Computed values

r²SCAN predicts that Li5Cu (space group Amm2) has a formation energy of 0.05 eV per atom. r2SCAN+D3(BJ) predicts that HgVO3 (space group P-1) has a formation energy of -1.89 eV per atom. PET-OMat-S (machine-learned potential) predicts that Ti8Mn2CoRh5 (space group I4/mmm) has a formation energy of -0.63 eV per atom. PET-OMAD-S (machine-learned potential) predicts that V8Ir (space group I4/mmm) has a formation energy of -0.23 eV per atom. LDA gives YTiNbIr2 (space group I-4m2) (remark: doubtful: it includes the strain energy of another functional's geometry) a formation energy of -0.67 eV per atom. LDA predicts that K3Ba6BiSb2O3 (space group C2/m) (remark: doubtful: it includes the strain energy of another functional's geometry) has a formation energy of -1.76 eV per atom. r2SCAN+SOC gives La2Pd2Sn (space group P4/mbm) (remark: doubtful: it includes the strain energy of another functional's geometry) a formation energy of -0.96 eV per atom. r2SCAN+SOC gives BaAuSbTe3 (space group P21/m) (remark: doubtful: it includes the strain energy of another functional's geometry) a formation energy of -0.72 eV per atom. PBEsol gives V5Se4 (space group I4/m) a formation energy of -0.71 eV per atom. r2SCAN+SOC gives Sr2PdAuIn4 (space group Amm2) (remark: doubtful: it includes the strain energy of another functional's geometry) a formation energy of -0.67 eV per atom. r2SCAN+SOC gives InB3N4 (space group P3m1) (remark: doubtful: it includes the strain energy of another functional's geometry) a formation energy of -0.35 eV per atom. LDA gives Ca3NbVO8 (space group Cm) (remark: doubtful: it includes the strain energy of another functional's geometry) a formation energy of -3.16 eV per atom. PBEsol predicts that RuPdGa2 (space group P4/mmm) has a formation energy of -0.52 eV per atom. PET-OMAD-S (machine-learned potential) gives BaMgGe (space group Pnma) a formation energy of -0.52 eV per atom. HSE06 predicts that RuGeSi (space group P4/nmm) (remark: doubtful: it includes the strain energy of another functional's geometry) has a formation energy of -0.41 eV per atom. optPBE-vdW gives SrCuIn3 (space group I4mm) (remark: doubtful: it includes the strain energy of another functional's geometry) a formation energy of -0.29 eV per atom.